HfIrGe (space group P63mc) by PET-OMat-S (machine-learned potential) → shear modulus (Hill average) 49.50 GPa, Young's modulus (Hill average) 134.3 GPa, elastic constant C11 269.2 GPa, elastic constant C12 173.0 GPa, elastic constant C13 107.0 GPa, elastic constant C33 169.3 GPa
Co3Cu (space group R-3m), (11-20) surface, 3.7 Å film by r²SCAN → density of states within about 0.2 eV of the Fermi level 0.698 states/eV per atom, largest spin moment on one atom 2.102 μB
SrYCuSTe$_{2}$ (space group #63) by r²SCAN → median energy of the optical transitions 4.621 eV
intermetallic RhCo$_{2}$Ni$_{3}$Al$_{6}$ (space group #38), neutral antisite Al on the Ni sublattice (site 2 of 3), 24-atom cell by HSE06 (remark: doubtful: the cells may be in different spin or electronic states, so their differences needn't come from the stated change) → density of states within about 0.4 eV of the Fermi level 0.238 states/eV per atom
Sc6PtBi2 (space group P31m), neutral Bi interstitial, 27-atom cell, from the pure elements by PBEsol → formation energy 1.25 eV
potassium silver zirconium fluoride KAgZrF$_{6}$ (space group #149), neutral K interstitial, 27-atom cell, from the pure elements by PET-OMat-S (machine-learned potential) → formation energy -1.96 eV
magnesium tin zinc oxide MgSn$_{3}$Zn$_{2}$O$_{6}$ (space group #25), neutral Mg interstitial, 24-atom cell, from the pure elements by vdW-DF-cx (remark: doubtful: it includes the strain energy of another functional's geometry) → formation energy 0.28 eV
HfNbAg (space group P4/nmm) by PBEsol → formation energy -0.10 eV/atom
ReOCl4 (space group I4), P substituting for O, 1 in 5 by rVV10 → net spin moment of the cell 4 μB, largest spin moment on one atom 0.369 μB
intermetallic NbIr$_{5}$Ga$_{4}$ (space group #123), (110) slab, 8.3 Å film by r²SCAN+D3(BJ)+SOC (remark: doubtful: it includes the strain energy of another functional's geometry) → surface energy 2.37 J/m2
intermetallic MnCo$_{3}$PtNi$_{3}$ (space group #25) by PBEsol → lattice constant a 3.522 Å, lattice constant b 3.570 Å, lattice constant c 7.153 Å
RbSrCl3 (space group Pnma) by PET-OMat-S (machine-learned potential) (remark: without LO-TO splitting) → highest zone-center phonon frequency 224 cm-1
intermetallic Pd$_{3}$Au$_{4}$Cu (space group #12) by HISS → calculated band gap 0.00 eV
K$_{2}$MnCl$_{4}$Br$_{2}$ (space group #139), substitutional Re on the Mn site, 1 in 4 by optB88-vdW → net spin moment of the cell 12 μB, largest spin moment on one atom 2.876 μB
copper(II) tantalate (CuTa$_{2}$O$_{6}$) (space group #2), (001) slab, 5.9 Å film by HSE06 (remark: not the ground state) → mean distance to the nearest neighbour 1.842 Å, distance between the film's outermost nuclei 5.888 Å, shortest distance between two atoms 1.771 Å
AgAu5O4 (space group C2/m) by PBEsol → calculated band gap 0.00 eV
Y4HfZr2O12 (space group P-1) by SevenNet-l3i5+D3(BJ) (machine-learned potential) → formation energy -3.60 eV/atom
strontium lanthanum telluride SrLa$_{4}$Te$_{5}$ (space group #139), (100) slab, 4.5 Å film by AM05 (remark: doubtful: it includes the strain energy of another functional's geometry) → surface energy 0.72 J/m2
ThN, (001) film, about 13 Å thick, with Sc for the outermost Th by HSE06 → density of states within about 0.2 eV of the Fermi level 0.152 states/eV per atom
zirconium tantalum germanide Zr$_{2}$TaGe$_{2}$ (space group #127), (100) slab, 3.5 Å film by r²SCAN → surface energy 2.44 J/m2
LiH$_{2}$N, neutral vacancy on the H sublattice in a sheet, 48-atom cell, from the pure elements by PBEsol → formation energy 2.62 eV
YIrBi (space group P-62m), (10-10) surface, 6.6 Å film by r²SCAN → mean distance to the nearest neighbour 2.795 Å, distance between the film's outermost nuclei 4.967 Å, shortest distance between two atoms 2.693 Å
GaAlBN$_{3}$ (space group #36), neutral antisite Al on the B sublattice, 24-atom cell, from the pure elements by HSE06 → formation energy -0.96 eV
cobalt silicide Co$_{3}$Si$_{2}$ (space group #164) by LDA → calculated band gap 0.00 eV
intermetallic WCo$_{4}$Al (space group #164), (10-10) slab, 4.0 Å film by HSE06 → net magnetic moment 1.29 μB/atom
3R-copper indium oxide, substitutional P on the O site, 1 in 14 by r²SCAN → lattice constant a 3.349 Å, lattice constant c 17.67 Å, mean distance from the doped site to its nearest neighbour 2.024 Å, change in volume per atom 4.623 %
barium osmium fluoride BaOsF$_{6}$ (space group #166), (11-20) slab, 7.5 Å film by HSE06 → mean distance to the nearest neighbour 2.044 Å, distance between the film's outermost nuclei 6.533 Å, shortest distance between two atoms 1.910 Å
intermetallic HfTiTaPd (space group #99) by r²SCAN → density of states within about 0.4 eV of the Fermi level 0.867 states/eV per atom
intermetallic Ta$_{6}$NbCo$_{6}$ (space group #166), (10-11) slab, 4.2 Å film by PBEsol → work function 4.21 eV
intermetallic CaHf$_{3}$Pd$_{12}$ (space group #123), substitutional W on the Hf site (site 1 of 2), 1 in 6 by PET-OMat-S (machine-learned potential) → substitution energy 3.91 eV
A15 Mo3Ge (space group Pm-3n), Nb substituting for Ge, 1 in 8 by r²SCAN → density of states within about 0.4 eV of the Fermi level 0.535 states/eV per atom
intermetallic Ta$_{4}$W$_{3}$ (space group #69) by PBEsol (remark: doubtful: it relaxed to a cell whose proportions differ from the given one's by over 8%) → volume 16.7 Å³/atom